Simulation summary

According to HSE06 ΔSCF on r2SCAN+rVV10 geometries, a surface Hf atom (bonded to 6 O, and to N of the adsorbate; 0.8 Å below the adsorbate-free surface's top heavy atom) beside intact adsorbed SiMe3(NMe2) on clean (-111) face of HfO2 in the monoclinic phase (coverage 0.76 per nm²) (remark: its lab check passed, but had no case like this; its calibration, in a metal, may not carry over; less sure for a transition metal in a compound) has a Hf 4f7/2 core ionization energy (relative to the vacuum level of the surface with no adsorbate, calibrated using one experimental peak) of 21.44 eV. According to r2SCAN+rVV10, the reaction HfCp2Me2 → Hf(C5H5)2Me* + Me* (HfCp2Me2 = bis(cyclopentadienyl)dimethylhafnium) on clean (110) facet of W (1.13 nm² cell) (remark: this method missed its lab check on barriers) has a saddle-point energy relative to the isolated reactants of -2.40 eV. According to r2SCAN+rVV10//rev-vdW-DF2, the reaction CH2C(CH2)NCHC* → CH2C(CH2)N* + CHC* on Si-terminated NiSi2(111) (remark: not checked against measurements) has a ΔrE for separately adsorbed species of 0.45 eV. According to LAK on r2SCAN geometries, an O atom (bonded to 2 In and 1 Ga; 3.65 Å from the defect) at an O vacancy (charge 0; the missing O was bonded to 2 In and 1 Ga; nearest metals In at 1.8 Å, In at 2.3 Å, Ga at 3.0 Å, Ga at 3.1 Å and Ga at 3.3 Å) in In-Ga-O in the amorphous phase (In:Ga at. ratio 1:1) (remark: such values missed their lab check; a learned potential made the glass) has an oxygen-17 quadrupolar coupling C_Q of 5.66 MHz. At the RPBE//rev-vdW-DF2 level, the reaction SiF* + H* → HF* + Si* on Rh(111) shows an activation energy relative to the separately adsorbed reactants of 2.31 eV. According to B2GP-PLYP-D3(BJ)//ωB97X-D3(BJ), gaseous Ru(C6H6)⁻ (quartet, anion of: (benzene)ruthenium) (remark: the doublet is spin-contaminated, so the true gap may differ much) has an electronic energy of the S = 1/2 state relative to the S = 3/2 state of 0.40 eV. At the rev-vdW-DF2//r2SCAN+rVV10 level, the reaction Cl* + H* → HCl(g) (recombinative desorption) at the two atoms of one dimer (Si-Cl and Si-H) on otherwise clean 2×1-reconstructed Si(001) with one Ge atom at the closest like top site that shares no bond with the site (2.36 nm² cell) (remark: not checked against measurements) shows an energy of reaction to the separated products of 2.64 eV. At the r2SCAN + T-matrix and Boltzmann transport level, the Sr_Si defect in 4H-SiC (4H polytype, quasi-cubic (k) Si site, charge -2, no free-carrier scattering, 1e20 defects/cm³) (remark: this method missed its lab check on dopants that give free carriers) shows a mode-averaged phonon scattering rate at 2 THz due solely to defect-induced mass disorder of 0.38 ns⁻¹, a mode-averaged phonon scattering rate at 3 THz due solely to defect-induced mass disorder of 2.5 ns⁻¹, a mode-averaged phonon scattering rate at 4 THz due solely to defect-induced mass disorder of 13 ns⁻¹, a mode-averaged phonon scattering rate at 6 THz due solely to defect-induced mass disorder of 250 ns⁻¹, a mode-averaged phonon scattering rate at 8 THz due solely to defect-induced mass disorder of 100 ns⁻¹ and a mode-averaged phonon scattering rate at 12 THz due solely to defect-induced mass disorder of 58 ns⁻¹.